First-principles data

formula; case; method; remark; base-10 logarithm of the oxidized-TiN-to-SiOCH uptake rate ratio at 250 °C; base-10 logarithm of the oxidized-TiN-to-SiOCH uptake rate ratio at 350 °C
TiN(111), with a full layer of O in the places of the next N, and H on one O in three versus methylated amorphous SiO2 (a model of SiOCH), with 2.8 Si-CH3 and 1.4 OH per nm²; "initial uptake of bis(ethylcyclopentadienyl)ruthenium after the inhibitor acetic acid (100 Pa; a layer with a one-molecule gap in each cell wherever it stays, which leaves SiOCH with none), precursor supplied at 10 Pa"; transition-state theory on optB88-vdW//r2SCAN+rVV10 (no better than guessing on published processes); "r2SCAN+rVV10 missed its lab check on sticking probabilities; first steps on ideal surfaces, not a film's selectivity; one patch of a glass that a learned potential made; the slab may have a lower form; this approach missed its lab check on selectivity; uptake on SiOCH may be too high; uptake on oxidised TiN is rough"; 3.9; 2.5